Simulation summary

compound  symmetry  system  method  surface energy [J/m2]
NaZn(SO4)F  C2/c  (110) surface, ending in O over NaSO  r2SCAN  0.46
orthorhombic YB2C(010) surface  Pbam  outermost layer B, subsurface B and C  r2SCAN  2.38
cubic Pu2C3(100) surface  I-43d  outermost layer half a plane of C, subsurface Pu2C  r2SCAN  1.47
orthorhombic Hg2CdSe2S(100) surface  Cmc2_1  outermost layer HgSe, subsurface CdS  r2SCAN+rVV10  0.28
orthorhombic Li2FeSiO4(010) surface  Pmn2_1  outermost layer 2 Li, subsurface 2 O  r2SCAN+U  0.54
Hg(OH)F  P212121  (001) surface, ending in OHF over Hg  r2SCAN  0.46
monoclinic AuSnAs(100) surface  C2  outermost layer As, subsurface Sn  r2SCAN+rVV10  0.66
rock-salt ErP(111) surface  -  outermost layer half a plane of Er, subsurface P  r2SCAN  2.13
RuRh4Al5  P4/mmm  (001) surface, ending in half a plane of Al over Rh, Al and Rh  r2SCAN  2.65
hashemite (BaCrO4)  -  (001) slab, outermost layer O, subsurface O and Ba  r2SCAN  0.37
Ba2Ag3AlSn4  P-4m2  (112) surface, ending in AgSn over Ba2AgAlSn2  r2SCAN  0.64
orthorhombic Tl2Fe3S4(123) surface  Ibam  outermost layer 2 Fe, subsurface Fe  r2SCAN  0.43
orthorhombic WMo2(010) surface  Fmmm  outermost layer WMo2, subsurface WMo2  r2SCAN  3.19
orthorhombic Hf2CuGe4(001) surface  Cmcm  outermost layer Hf2CuGe4, subsurface Hf2CuGe4  r2SCAN  1.54
Sr2Mg17  P63/mmc  (10-10) surface, ending in half a plane of Sr2Mg2 over 2 Mg  r2SCAN  0.80
tetragonal Mg5Pt4Au(101) surface  P4/mmm  outermost layer MgPt, subsurface MgPt and MgAu  r2SCAN  1.68